Computed values

H/Si(100)-(2×1) at one H per dimer atom, reaction Si-H* + Mo(C6H6)2 → Si-Mo(C6H6)(C6H6·H)*, in-plane cell area 1.18 nm²; rev-vdW-DF2//r2SCAN+rVV10 (remark: r2SCAN+rVV10 missed its lab check on barriers; a lower path may exist); activation energy from the adsorbed state: 2.08 eV
dissociation of adsorbed CH$_3$CHC(O)CHCHCCH into adsorbed CH$_2$CHC(O)CHCHCCH and H on Mo(110); rev-vdW-DF2 (remark: this method missed its lab check); activation energy from the adsorbed reactant: 0.36 eV